DFT results

Q: What does RPBE give for Si solute at the fcc Cu Σ3 (111)[1-10] STGB (coherent twin) (1.51 solute atoms/nm²) (remark: the same calculation in r2SCAN missed its lab check; the solute's site lies off the boundary plane)?
A: The ΔE_seg of the lowest-energy segregation site vs. the most stable bulk Cu site (negative = favourable) is -0.01 eV.